Calculations on YNbO4 (P21/c) (-1.5% biaxial strain in the (100) plane) with HSE06@PBE yield a calculated smallest direct gap of 4.194 eV. As measured, unstrained YNbO4 (C2/c) has an optical gap of 4.3 eV (luminescence excitation spectrum). Calculations on Li4CrMn3O8 (P-1) with PBE+U yield a volume of 9 Å³/atom. With GGA-PBE, we obtain for Mn2NiSn (Ama2) a density of states at the Fermi level of 0.804 states/eV per atom, a spin polarisation near the Fermi level of -10.93 % and a largest spin moment on one atom of 2.703 μB. Calculations on mercury gallium sulfide (HgGa2S4) (Aem2) with GGA-PBEsol yield an energy of formation of -0.6 eV/atom. With PBE0, we obtain for Sc3InAl2N6 (P4mm) ((001) biaxial strain, ε = +0.8%) a calculated smallest direct gap of 2.252 eV. With PBEsol+D3(BJ), we obtain for dilithium sulfide (Li2S) (P42/mnm) a calculated smallest direct gap of 2.593 eV. Calculations on a 2D form of Pb2SSe (both in-plane lattice constants changed by +1%) with DFT-LDA yield an energy relative to the unstrained cell of 2.347 meV/atom and a mean in-plane stress, positive in tension of 0.869 N/m. Calculations on MgLu2Ga (Fm-3m) (using the MgLu2Al cell parameters) with r2SCAN+rVV10 yield a bulk modulus of 57 GPa. With PET-OMat-S (machine-learned potential), we obtain for La2PdCoSi4 (Amm2) a volume of 19 Å³/atom. With GGA-PBEsol, we obtain for FeIr3Sn4 (R3) (+1.6% biaxial strain in the (0001) plane) (remark: not the ground state) a net moment of 0.2 μB/atom. Calculations on Pb2SnTiO6 (Fm-3m) (at 1.5 GPa) with r²SCAN yield a hole mass (harmonic mean over directions) of 0.565 m_e. With PET-MAD-S 1.6 (machine-learned potential), we obtain for TaVS5 (Pmm2) a bulk modulus of 16 GPa. With GGA-PBEsol, we obtain for BeZnSe2 (P3m1) ([1-100], [0001] shear strain component = +4.5%) an energy relative to the unstrained cell of 3.845 meV/atom and a shear stress of 1.390 GPa. With SevenNet-0 (machine-learned potential), we obtain for SnSi4Ge5 (I-4m2) a lowest optical phonon at the zone centre (negative if imaginary) of 46.65 cm⁻¹. Calculations on Fe3PtCo4 (P4/mmm) with EAM (force field) yield a shear modulus (Hill average) of 76.70 GPa, a Young's modulus (Hill average) of 205.7 GPa, an elastic constant C11 of 261.3 GPa, an elastic constant C12 of 193.8 GPa, an elastic constant C13 of 194.2 GPa and an elastic constant C33 of 255.5 GPa. Calculations on GaAlN2 (P3m1) (ε = +2% along [0001], all other strain components zero) with DFT-LDA yield a mean electron mass of 0.26 m_e.